We ran r²SCAN on X2-Y2SiO5 (C2/c) and found that its electron effective mass is 0.59 m_e.
We ran GGA-PBEsol on orthorhombic MgHg2ZnTe4 (Pmm2) (ε = -3% along [001], all other strain components zero) and found that its electron effective mass is 0.04 m_e.
We ran r2SCAN+rVV10 on trigonal B2Se3 (P3_121) and found that its electron effective mass is 1.41 m_e.
We ran r²SCAN on tetragonal SrCu2O2 (I4_1/amd) (ε_biax = +2% in the (100) plane) (remark: doubtful: two programs disagree under PBEsol) and found that its electron effective mass is 1.29 m_e.
When orthorhombic C8H6Br2N2 (Pca2_1) is calculated with rVV10, the electron effective mass is 1.58 m_e.
When tetragonal MgCd2HgS4 (I-42m) is calculated with revTPSS, the electron effective mass is 0.16 m_e.
When Tl2PbBr4 (C2/m) is calculated with mBEEF, the electron effective mass is 0.35 m_e.
We ran LDA on CaInSbSe (R3m) and found that its electron effective mass is 0.05 m_e.